the reaction Ru(EtCp)* → Ru(cyclo[C(CH2CH3)CCHCHCH])* + H* on Ru(10-15) was studied in RPBE//rev-vdW-DF2 (remark: the barrier may be far too high, as the path may not begin at the reactant's lowest pose), where its activation barrier from the adsorbed reactant equals 0.91 eV. the surface dissociation step C2H2* + * → CHC* + H* on Co/Si-terminated CoSi(100) was studied in RPBE//rev-vdW-DF2, where its activation barrier from the adsorbed reactant equals 0.97 eV and its energy of the transition state relative to the gas-phase reactant equals -0.37 eV. Within RPBE//rev-vdW-DF2, MoON* decomposition to MoN* + O* over Mo/N-terminated β-Mo2N(001) is found to have an activation barrier from the adsorbed reactant of 1.31 eV. Within RPBE//rev-vdW-DF2, the elementary step SiCl2* → SiCl* + Cl* on Si-terminated MoSi2(10-11) (hexagonal phase) (remark: the saddle has no imaginary mode on a rigid slab; the surface itself rearranges) is found to have an activation barrier from the adsorbed reactant of 0.51 eV and an energy of the transition state relative to the gas-phase reactant of -1.11 eV. the reaction AlHF* → AlH* + F* on Al/Rh-terminated RhAl(110) was studied in r2SCAN+rVV10//rev-vdW-DF2 (remark: the same calculation in rev-vdW-DF2 missed its lab check; a bond is so stretched that an adsorbate may be little more than its pieces), where its activation barrier from the adsorbed reactant equals 1.67 eV. Within optB88-vdW//rev-vdW-DF2, the reaction Ta((CH3)3CNH)(NH2)* → Ta((CH3)3CNH2)(NH)* on N-terminated ε-TaN(10-11) (remark: the same calculation in rev-vdW-DF2 missed its lab check) is found to have an activation barrier from the adsorbed reactant of 1.78 eV. dissociation of adsorbed CH3CC into CH2CC* and H* on Si-terminated NbSi2(10-12) was studied in optB88-vdW//rev-vdW-DF2 (remark: the same calculation in rev-vdW-DF2 missed its lab check), where its activation barrier from the adsorbed reactant equals 1.24 eV. Within rev-vdW-DF2, Ir(CH2CHCH2)(CH2CHCH)* → Ir(CH2CHCH2)* + CH2CHCH* on Ir(111) (remark: this method missed its lab check) is found to have an activation barrier from the adsorbed reactant of 0.47 eV.